{"compound": "LaCo2SiP", "space_group": "#107", "method": "r²SCAN", "bulk resistivity times mean free path along the axis where the product is largest [×10⁻¹⁶ Ω m²]": 17.5, "spin polarisation of the current [%]": 26}
{"compound": "Ta4VRu3", "space_group": "#47", "method": "r²SCAN", "bulk resistivity times mean free path along the axis where the product is largest [×10⁻¹⁶ Ω m²]": 30.7}
{"compound": "Mg6Pd5Zn", "space_group": "#71", "method": "r²SCAN", "bulk resistivity times mean free path along the axis where the product is largest [×10⁻¹⁶ Ω m²]": 12.6}
{"compound": "CaY5Se6", "space_group": "C2/m", "method": "r²SCAN", "bulk resistivity times mean free path along the axis where the product is largest [×10⁻¹⁶ Ω m²]": 20.5}
{"compound": "TiVIr6", "space_group": "P4/mmm", "method": "r²SCAN", "bulk resistivity times mean free path along the axis where the product is largest [×10⁻¹⁶ Ω m²]": 12.4}
{"compound": "Sc3ZrPt4", "space_group": "I4/mmm", "method": "r²SCAN", "bulk resistivity times mean free path along the axis where the product is largest [×10⁻¹⁶ Ω m²]": 8.62}
{"compound": "Ca3Zn9Al2", "space_group": "Immm", "method": "r²SCAN", "bulk resistivity times mean free path along the axis where the product is largest [×10⁻¹⁶ Ω m²]": 19.4}
{"compound": "Ca3CuIn3Si2", "space_group": "#189", "method": "r²SCAN", "bulk resistivity times mean free path along the axis where the product is largest [×10⁻¹⁶ Ω m²]": 40.1}